Computed values

ScAl2N3 (#187), neutral N-site vacancy (next to 3 Al and 2 Sc), 48-atom host supercell, chemical potentials taken from the elemental phases / r2SCAN / defect formation enthalpy ΔH_f 5.07 eV
Sr2CdO3 (#71), neutral F interstitial, 30-atom host supercell, chemical potentials taken from the elemental phases / r2SCAN+D4 / defect formation enthalpy ΔH_f -1.05 eV